Simulation summary

[HSE] AlTi₂N MAX phase, under uniaxial strain of +2% in the [11̄00] direction: mean atomic volume = 13 Å³/atom
[GGA-PBEsol] AgBGeO₄ [I4̄, tetragonal]: bulk modulus B = 124 GPa
[MACE-MPA-0 (machine-learned potential)] VFe2 [Immm]: shear modulus (VRH average) = 75.56 GPa, Young's modulus E in the Hill approximation = 197.5 GPa, VRH Poisson's ratio = 0.307, longitudinal sound velocity v_l (polycrystalline) = 6.043 km s⁻¹, transverse wave speed c_T in a polycrystalline solid = 3.190 km s⁻¹, Debye temperature derived from elastic moduli = 462.2 K
[mBEEF] ordered Sc₀.₂₅Ga₀.₅Al₀.₂₅N [Cmmm, orthorhombic]: E_f = -0.9 eV/atom
[evGW0@r²SCAN] AsF₄ [P1, triclinic], at 4.5 GPa: calculated electronic band gap = 8.5 eV
[HSE] ZnTa [P4/mmm, tetragonal]: bulk modulus B = 161 GPa
[r²SCAN] Ba3SrGe2Se8 [Pm]: mean atomic volume = 31 Å³/atom
[r²SCAN] β-molybdenum diboride [R3̄m, rhombohedral], at 2.5 GPa: lattice constant a = 3.004 angstrom, unit-cell edge length c = 20.84 angstrom, crystallographic density D_x = 7.194 g/cc, average nearest-neighbor distance = 1.929 angstrom, shortest B–X distance (X in the first shell) = 1.735 angstrom, maximum distance from B to its first-shell neighbors = 1.842 angstrom [experiment: MoB2 (R-3m) at ambient pressure: a = 3.015, c = 20.971 Å; MoB2 (rhomb, R-3m) at ambient pressure: density = 7.12 g/cm³]